{"compound": "monoclinic BaGaBi₂ intermetallic", "space_group": "C2/c", "method": "r2SCAN+rVV10", "equilibrium crystal shape (ECS) elongation": 1.37, "Wulff shape flatness": 1.05, "dominant facet family's share of the equilibrium crystal shape (ECS) area [%]": 25, "average surface energy of the equilibrium crystal shape [J m-2]": 0.46, "formation energy of a 5 nm nanoparticle [eV/atom]": -0.469, "Wulff crystal sphericity": 0.92}
{"compound": "anti-ThCr2Si2-type Gd₂BiO₂", "method": "r2SCAN", "equilibrium crystal shape (ECS) elongation": 1, "Wulff shape flatness": 1, "dominant facet family's share of the equilibrium crystal shape (ECS) area [%]": 50, "average surface energy of the equilibrium crystal shape [J m-2]": 0.833, "formation energy of a 5 nm nanoparticle [eV/atom]": -2.720, "Wulff crystal sphericity": 0.90}